Crystal; Space group; Case; Functional; Remark; Result
CsIrSe2; P-3m1; on the lattice of CsIrS2; DFT-HSE06; -; theoretical band gap 1.84 eV
Si6 Ta1 V2; C222; -; DFT-r2SCAN; -; lowest optical phonon at the zone centre (negative if imaginary) 139.2 cm⁻¹
TiCo2Ge; Fm-3m; +2% biaxial strain in the (110) plane; DFT (LDA); -; "density of states within about 0.2 eV of the Fermi level 0.910 states/eV per atom; mean Fermi velocity 1.833 10⁵ m/s; spin polarisation near the Fermi level -16.40 %; largest spin moment on one atom 0.709 μB; energy relative to the unstrained cell 9.375 meV/atom; mean in-plane stress, positive in tension 6.143 GPa"
Mn2 Ta1 Ti4 V3; Amm2; uniaxially strained by +2% along [100]; DFT-PBEsol; -; volume 14.2 Å³/atom
S1 Se1 Sn3; Cmcm; -; DFT-PBEsol; -; formation energy -0.23 eV/atom
AgYTe2; R3m; -; MS0; -; formation energy -0.79 eV/atom
Au1 Cu1 Ge2 La2; P-6m2; -; DFT-PBEsol; -; lowest optical phonon at the zone centre (negative if imaginary) -60.36 cm⁻¹
Cd2 Mg1 S4 Zn1; Pmm2; -; DFT (LDA); doubtful: it includes the strain energy of another functional's geometry; formation energy -0.93 eV/atom
BaAu2GaGe; I-4m2; -; DFT-HSE06; -; volume 23.3 Å³/atom
Lu4 N3; I4/mmm; lattice fixed to that of Y4N3; DFT-HSE06; -; density of states within about 0.2 eV of the Fermi level 0.275 states/eV per atom
Hf1 Pt1 S1 Se3; P3m1; ε_biax = +1.5% in the (0001) plane; rMGGAC; -; theoretical smallest direct gap 1.478 eV
ZrNbGe2Sb2; P4mm; -2% biaxial strain in the (001) plane; DFT-PBEsol; -; "density of states within about 0.2 eV of the Fermi level 0.267 states/eV per atom; energy relative to the unstrained cell 12.38 meV/atom; mean in-plane stress, positive in tension -5.155 GPa"
hcp Au; P63/mmc; uniaxially strained by +1% along [11-20], zero transverse strain; DFT (LDA); -; lowest optical phonon at the zone centre (negative if imaginary) 30.37 cm⁻¹
Hf1 Mo1 S2 Te2; P-6m2; -; r2SCAN+rVV10; -; volume 23.8 Å³/atom
Al1 Ga2 P3; I-4m2; under 3 GPa pressure; DFT-r2SCAN; without LO-TO splitting; highest zone-center phonon 470 cm-1
Bi2 S3 Sb1 Sc6; C2/m; uniaxially strained by +1.6% along [010]; DFT-PBEsol; -; volume 21.0 Å³/atom